Cu4OSe [P-43m]
functional: r2SCAN+rVV10
harmonic average of the effective mass of holes over crystal directions: 0.487 m₀

TiSiC2 [R3m], (11-20) surface, 9.5 Å thin film
functional: PBEsol
EA: 3.53 eV